First-principles data

## TiNb2Os3 (space group P4/mmm)
DFT (r2SCAN) results
theoretical density: 14.34 g/cm³
formation energy with respect to competing phases: 42 meV per atom
cohesive energy (E_coh): 7.38 eV per atom
electronic density of states at the Fermi level N(E_F): 0.80 per eV per atom

## Rb2LiNiO4 (space group I-4)
DFT (r2SCAN) results
theoretical density: 3.87 g/cm³
formation energy with respect to competing phases: 158 meV per atom
cohesive energy (E_coh): 3.61 eV per atom

## KCu3Te3 (space group C2/m, No. 12)
r2SCAN+rVV10 results
theoretical density: 5.52 g/cm³
formation energy with respect to competing phases: 2 meV per atom
cohesive energy (E_coh): 3.35 eV per atom
electronic density of states at the Fermi level N(E_F): 0.35 per eV per atom

## LuZrSn (space group Pnma, No. 62)
DFT (r2SCAN) results
theoretical density: 8.43 g/cm³
formation energy with respect to competing phases: 77 meV per atom
cohesive energy (E_coh): 4.97 eV per atom
electronic density of states at the Fermi level N(E_F): 0.63 per eV per atom

## TiTaAlC (space group P-3m1, No. 164)
DFT (r2SCAN) results
theoretical density: 7.90 g/cm³
formation energy with respect to competing phases: 30 meV per atom
cohesive energy (E_coh): 6.66 eV per atom
electronic density of states at the Fermi level N(E_F): 0.24 per eV per atom

## ScMoI2Br4 (space group Pmma, No. 51)
r2SCAN+U+rVV10 results
theoretical density: 4.44 g/cm³
formation energy with respect to competing phases: 40 meV per atom

## ScMoO4 (space group I41/a, No. 88)
DFT (r2SCAN) results
theoretical density: 5.19 g/cm³
formation energy with respect to competing phases: 66 meV per atom
cohesive energy (E_coh): 6.30 eV per atom

## Cu2ScF7 (space group I4/mmm, No. 139)
DFT (r2SCAN) results
theoretical density: 2.73 g/cm³
formation energy with respect to competing phases: 171 meV per atom
cohesive energy (E_coh): 4.43 eV per atom

## BaPbLaFeO6 (space group P1, No. 1)
r2SCAN+U results
theoretical density: 7.57 g/cm³
formation energy with respect to competing phases: 58 meV per atom

## Ba2SrTeO6 (space group C2/m, No. 12)
DFT (r2SCAN) results
theoretical density: 6.12 g/cm³
formation energy with respect to competing phases: -45 meV per atom
cohesive energy (E_coh): 5.08 eV per atom

## Fe6O7 (space group R3, No. 146)
r2SCAN+U results
theoretical density: 4.80 g/cm³
formation energy with respect to competing phases: 78 meV per atom

## TiCl2F (space group Immm, No. 71)
DFT (r2SCAN) results
theoretical density: 2.70 g/cm³
formation energy with respect to competing phases: -38 meV per atom
cohesive energy (E_coh): 4.57 eV per atom

## K2NiO2 (space group Immm, No. 71)
r2SCAN+rVV10 results
theoretical density: 3.91 g/cm³
formation energy with respect to competing phases: 9 meV per atom
cohesive energy (E_coh): 3.83 eV per atom

## Sr2Os3B5 (space group C2, No. 5)
DFT (r2SCAN) results
theoretical density: 9.33 g/cm³
formation energy with respect to competing phases: 296 meV per atom
cohesive energy (E_coh): 5.98 eV per atom
electronic density of states at the Fermi level N(E_F): 0.30 per eV per atom

## PbBeO3 (space group C2/m)
DFT (r2SCAN) results
theoretical density: 7.92 g/cm³
cohesive energy (E_coh): 4.61 eV per atom

## BiTe2O5Cl (space group P4/mmm, No. 123)
r2SCAN+rVV10 results
theoretical density: 7.40 g/cm³
formation energy with respect to competing phases: 145 meV per atom
cohesive energy (E_coh): 3.67 eV per atom

## Pd2Ga (space group Pnma)
DFT (PBE) results
theoretical density: 10.40 g/cm³
formation energy with respect to competing phases: -31 meV per atom
cohesive energy (E_coh): 3.98 eV per atom
electronic density of states at the Fermi level N(E_F): 0.43 per eV per atom

## irarsite (IrAsS) (space group P213, No. 198)
DFT (PBE) results
theoretical density: 9.96 g/cm³
formation energy with respect to competing phases: -134 meV per atom
cohesive energy (E_coh): 5.03 eV per atom
lab value: IrAsS (pyrite-type derivative): density 10.23 g/cm³ (298 K, X-ray density)

## Hf2Ta7C8O2 (space group R-3m)
r2SCAN+rVV10 results
theoretical density: 13.25 g/cm³
formation energy with respect to competing phases: 69 meV per atom
cohesive energy (E_coh): 8.52 eV per atom
electronic density of states at the Fermi level N(E_F): 0.23 per eV per atom

## MgHfO3 (space group R3c, No. 161)
DFT (PBE) results
theoretical density: 7.13 g/cm³
formation energy with respect to competing phases: 18 meV per atom
cohesive energy (E_coh): 6.59 eV per atom

## YScNi4 (space group F-43m, No. 216)
DFT (r2SCAN) results
theoretical density: 7.17 g/cm³
formation energy with respect to competing phases: 13 meV per atom
cohesive energy (E_coh): 4.88 eV per atom
electronic density of states at the Fermi level N(E_F): 0.50 per eV per atom

## GdPt4In (space group F-43m, No. 216)
DFT (PBE) results
theoretical density: 15.53 g/cm³
formation energy with respect to competing phases: -12 meV per atom
cohesive energy (E_coh): 5.50 eV per atom
electronic density of states at the Fermi level N(E_F): 0.61 per eV per atom

## KAuO2 (space group Pmmm, No. 47)
DFT (r2SCAN) results
theoretical density: 6.96 g/cm³
formation energy with respect to competing phases: -113 meV per atom
lab value: density 7.06 g/cm³ (X-ray powder diffraction)

## Rb2LaNb2O7Cl (space group P4/mmm, No. 123)
DFT (r2SCAN) results
theoretical density: 4.69 g/cm³
formation energy with respect to competing phases: 19 meV per atom
cohesive energy (E_coh): 5.99 eV per atom